First-principles data

ordered Hf0.125Zr0.75Ti0.125N (P2/m, monoclinic), +3% strain applied along the [010] axis / SevenNet-l3i5 (machine-learned potential) / atomic volume: 12.0 Å³ per atom
GaBAsP (R3m, rhombohedral), +1.5% strain applied along the [1-100] axis / LDA (remark: without LO-TO splitting) / highest-frequency Γ mode without LO–TO splitting: 725 cm-1
MoCoNiSi6 (I4mm, tetragonal) / PBE / density: 5.049 g/cm³ / mean NN distance: 2.341 Å / lattice constant a: 3.641 Å / unit cell dimension c: 18.95 Å / average nearest-neighbor distance at the 8-coordinate Mo site: 2.609 Å
MnFe2Ni9 (P-3m1, trigonal), -1.5% strain applied along the [11-20] axis / PET-OMat-S (machine-learned potential) / atomic volume: 11.0 Å³ per atom
ZrSiO4 (R-3m, rhombohedral), external pressure of 2 GPa / PBE / lattice constant a: 5.494 Å / unit cell dimension c: 30.86 Å / density: 2.264 g/cm³ / mean NN distance: 1.746 Å / shortest center-to-vertex distance in the Zr coordination polyhedron: 1.901 Å / d_max from Zr to its first coordination shell: 1.993 Å; vs measured: ZrSiO4 (zircon, I41/amd) at ambient pressure: density 4.6 g/cm³ (pycnometry)
CaMnF4 (I4/mcm) / SevenNet-l3i5 (machine-learned potential) (remark: without LO-TO splitting) / highest-frequency Γ mode without LO–TO splitting: 408 cm-1
ReSO6 (I4/mmm, tetragonal), external pressure of 7.5 GPa / PBEsol / atomic volume: 10.6 Å³ per atom
RuCo7 (Cmm2, orthorhombic) / PET-OMat-S (machine-learned potential) (remark: without LO-TO splitting) / highest-frequency Γ mode without LO–TO splitting: 275 cm-1
ordered NaMnP0.25As0.75 (P4mm, tetragonal) / PBEsol / ΔE_f: -0.39 eV per atom
Co5PdNi4 (P3m1), -0.75% biaxial strain in the (0001) plane / EAM (force field) / strain energy per atom: 1.428 meV atom⁻¹ / direction-averaged in-plane stress σ_ip (positive for tension): -2.706 GPa
In2CO (Imma, orthorhombic) / LDA (remark: doubtful: it includes the strain energy of another functional's geometry) / energy relative to the R-3m ordering: -17.07 meV atom⁻¹
PdBr2 (C2/c), +3.6% shear strain between [001] and [010] / PBE+D3(BJ) (remark: without LO-TO splitting) / highest-frequency Γ mode without LO–TO splitting: 260 cm-1